First-principles data

With optB86b-vdW, we obtain for AgCuMn$_2$O$_4$ (P$\bar{6}$m2, no. 187) (remark: not the ground state) a DOS within ~0.2 eV of E$_F$ of 0.491 states/eV per atom, a spin polarization near the Fermi level of 81.57 % and a largest on-site spin moment of 3.656 μ_B.

Calculations on Y$_2$ZrAg$_3$ (P$\bar{3}$m1, no. 164) with LDA yield a DOS within ~0.2 eV of E$_F$ of 1.238 states/eV per atom.

Calculations on Y$_3$GeTe$_2$ (P$\bar{3}$m1, no. 164) with AM05 yield a DOS within ~0.2 eV of E$_F$ of 0.331 states/eV per atom.

Calculations on MgNiTh$_2$N$_4$ (Pmm2, no. 25) (+4.5% shear strain between [001] and [100]) with r2SCAN+SOC yield a DOS within ~0.2 eV of E$_F$ of 0.185 states/eV per atom, an energy difference ΔE with respect to the unstrained lattice of 1.884 meV per atom and a τ$_{shear}$ of 0.864 GPa.